Compound  System  Method  Remark  Result
gaseous CH2  name: methylene  r2SCAN-D4//ωB97X-D3(BJ)  not checked against measurements  vertical ionization energy 10.65 eV; vertical electron affinity 0.07 eV; anion vertical detachment energy 0.96 eV
gaseous AlF2Br  name: bromodifluoroaluminium  ωB97M-V//ωB97X-D3(BJ)  -  vertical ionization energy 11.74 eV; adiabatic ionization energy 11.22 eV
gaseous Ti(NHMe)4  name: tetrakis(methylamido)titanium  B2GP-PLYP-D3(BJ)//ωB97X-D3(BJ)  not checked against measurements  vertical ionization energy 7.94 eV; adiabatic ionization energy 7.13 eV; adiabatic electron affinity -0.01 eV; anion vertical detachment energy 0.45 eV
gaseous WO2S  name: dioxosulfidotungsten  r2SCAN-D4//ωB97X-D3(BJ)  not checked against measurements  vertical ionization energy 9.77 eV; adiabatic ionization energy 9.52 eV; vertical electron affinity 3.33 eV; adiabatic electron affinity 3.54 eV; anion vertical detachment energy 4.14 eV
gaseous TeI2  name: tellurium diiodide  r2SCAN-D4//ωB97X-D3(BJ)  not checked against measurements  vertical ionization energy 7.92 eV; adiabatic ionization energy 7.99 eV; adiabatic electron affinity 2.83 eV
gaseous GaEt  name: ethylgallium  CCSD(T)//ωB97X-D3(BJ)  -  vertical ionization energy 7.69 eV
gaseous Cu(acac)(PF3)  name: (acetylacetonato)(trifluorophosphine)copper  r2SCAN-D4//ωB97X-D3(BJ)  not checked against measurements; an electronic state is unsure  vertical ionization energy 7.96 eV
gaseous GeH3(OH)  name: hydroxygermane  ωB97M-V//ωB97X-D3(BJ)  not checked against measurements  vertical ionization energy 11.04 eV; adiabatic ionization energy 10.61 eV